According to CCSD(T)//ωB97X-D3(BJ), the gas-phase dissociative ionization e⁻ + Ru(CO)(CNMe) → Ru(CNMe)⁺ + CO + 2 e⁻ (CNMe: methyl isocyanide) (remark: not checked against measurements; a large triples correction; a ground state's spin is unsure) has a thermochemical threshold energy at 0 K of 8.38 eV.
According to ωB97M-V//ωB97X-D3(BJ), the gas-phase dissociative electron attachment e⁻ + HfCp(OH) → HfCp⁻ + OH (remark: not checked against measurements; spin-contaminated) has a thermochemical threshold energy at 0 K of 5.52 eV.
According to PBE0-D3(BJ)//ωB97X-D3(BJ), the gas-phase ion-pair formation e⁻ + Ga(O)Me → GaO⁻ + CH3⁺ + e⁻ (remark: not checked against measurements) has a thermochemical threshold energy at 0 K of 10.43 eV.
At the r2SCAN-D4//ωB97X-D3(BJ) level, the gas-phase dissociative ionization e⁻ + SnH2(NMe2)2 → SnH2(NMe2)⁺ + NMe2 + 2 e⁻ (remark: not checked against measurements) shows a thermochemical threshold energy at 0 K of 8.85 eV.
At the r2SCAN-D4//ωB97X-D3(BJ) level, the gas-phase reaction e + GaCl2(OCH2CF3) → OCH2CF3⁺ + GaCl2⁻ + e (ion-pair formation, rearranged cation) (remark: not checked against measurements) shows a thermochemical threshold energy at 0 K of 8.57 eV.
At the ωB97M-V//ωB97X-D3(BJ) level, the gas-phase dissociative electron attachment e⁻ + InCl2(OPh) → InCl(OPh)⁻ + Cl (remark: not checked against measurements) shows a thermochemical threshold energy at 0 K of 0.29 eV.
According to B2GP-PLYP-D3(BJ)//ωB97X-D3(BJ), the gas-phase dissociative ionization e⁻ + SiH3(NEt2) → SiH2(NEt2) + H⁺ + 2 e⁻ (remark: not checked against measurements) has a thermochemical threshold energy at 0 K of 17.26 eV.
According to ωB97M-V//ωB97X-D3(BJ), dissociative electron attachment to gas-phase TaF2Cl2 yielding Cl⁻ and TaF2Cl (remark: not checked against measurements) has a thermochemical threshold energy at 0 K of 0.59 eV.
At the PBE0-D3(BJ)//ωB97X-D3(BJ) level, the gas-phase dissociative electron attachment e⁻ + SiH2(NH2) → SiH(NH2) + H⁻ (remark: not checked against measurements) shows a thermochemical threshold energy at 0 K of 1.67 eV.
According to CCSD(T)//ωB97X-D3(BJ), the gas-phase ion-pair formation e⁻ + SiH2(OiPr) → SiH2⁻ + OiPr⁺ (rearranged) + e⁻ (remark: not checked against measurements) has a thermochemical threshold energy at 0 K of 8.40 eV.
According to B2GP-PLYP-D3(BJ)//ωB97X-D3(BJ), the gas-phase dissociative ionization e⁻ + Si(O)Me2 → Si(O)Me⁺ + CH3 + 2 e⁻ (remark: not checked against measurements) has a thermochemical threshold energy at 0 K of 11.65 eV.
At the CCSD(T)//ωB97X-D3(BJ) level, the electron-attachment-induced fragmentation of vapor-phase IrClBr2 into IrBr2⁻ and neutral Cl (remark: not checked against measurements) shows a thermochemical threshold energy at 0 K of -0.68 eV.
According to ωB97M-V//ωB97X-D3(BJ), the gas-phase dissociative electron attachment e⁻ + ZnMe(iPr) → ZnMe + iPr⁻ (remark: not checked against measurements) has a thermochemical threshold energy at 0 K of 2.94 eV.
According to r2SCAN-D4//ωB97X-D3(BJ), the electron-attachment-induced fragmentation of vapor-phase PtCl(CO) into Pt(CO)⁻ and neutral Cl (remark: not checked against measurements) has a thermochemical threshold energy at 0 K of 1.90 eV.
At the r2SCAN-D4//ωB97X-D3(BJ) level, the gas-phase dissociative ionization e⁻ + c-C4H2F4 → C4HF4 (SMILES FC1(F)[C]=CC1(F)F) + H⁺ + 2 e⁻ (parent molecule: 3,3,4,4-tetrafluorocyclobutene) shows a thermochemical threshold energy at 0 K of 18.36 eV.
According to ωB97M-V//ωB97X-D3(BJ), e + BBrI2 → I + BBrI+ + 2e (dissociative ionization, gas phase) (remark: not checked against measurements) has a thermochemical threshold energy at 0 K of 10.22 eV.
According to ωB97M-V//ωB97X-D3(BJ), the electron-attachment-induced fragmentation of vapor-phase AlF2Br into AlFBr⁻ and neutral F (remark: not checked against measurements) has a thermochemical threshold energy at 0 K of 4.21 eV.
At the r2SCAN-D4//ωB97X-D3(BJ) level, dissociative electron attachment to gas-phase WH2Cl yielding H⁻ and WHCl (remark: not checked against measurements) shows a thermochemical threshold energy at 0 K of 2.27 eV.
At the r2SCAN-D4//ωB97X-D3(BJ) level, the gas-phase dissociative ionization e⁻ + SnCl2(NMe2)2 → SnCl(NMe2)2 + Cl⁺ + 2 e⁻ (remark: not checked against measurements) shows a thermochemical threshold energy at 0 K of 16.44 eV.
At the B2GP-PLYP-D3(BJ)//ωB97X-D3(BJ) level, the gas-phase dissociative electron attachment e⁻ + triaz → (CH3)2CHNNNC(CH3)2⁻ + H (parent molecule: the neutral radical of the 1,3-diisopropyltriazenido ligand) (remark: not checked against measurements) shows a thermochemical threshold energy at 0 K of 1.27 eV.
According to PBE0-D3(BJ)//ωB97X-D3(BJ), the gas-phase dissociative electron attachment e⁻ + RhCp(CNMe) → Rh(CNMe)⁻ + Cp (CNMe: methyl isocyanide) (remark: not checked against measurements; a ground state's spin is unsure) has a thermochemical threshold energy at 0 K of 2.21 eV.
According to ωB97M-V//ωB97X-D3(BJ), the gas-phase dissociative ionization e⁻ + Al(EtCp)Me → AlMe + EtCp⁺ + 2 e⁻ (remark: not checked against measurements; a ground state's spin is unsure) has a thermochemical threshold energy at 0 K of 9.78 eV.
At the B2GP-PLYP-D3(BJ)//ωB97X-D3(BJ) level, the gas-phase dissociative ionization e⁻ + GeCl3(Me-amd) → GeCl3 + Me-amd⁺ (rearranged) + 2 e⁻ (Me-amd: N,N'-dimethylacetamidinato) (remark: not checked against measurements) shows a thermochemical threshold energy at 0 K of 11.63 eV.
At the B2GP-PLYP-D3(BJ)//ωB97X-D3(BJ) level, the process Te(SiH3)Cl(g) + e⁻ → Te(SiH3)(g) + Cl⁺(g) + 2e⁻ (remark: not checked against measurements) shows a thermochemical threshold energy at 0 K of 15.34 eV.